DFT (r2SCAN) run on W at the Σ5 (310)[001] symmetric tilt grain boundary in fcc Rh, 1.09 solute atoms per nm² (remark: this method missed its lab check) finished: segregation energy from its most stable site in bulk Rh (negative if bound) (most stable site) = -0.23 eV